First-principles data

1. ZrNbF₆ (#225): PET-OMat-S (machine-learned potential) cell volume per atom 19.2 Å³ per atom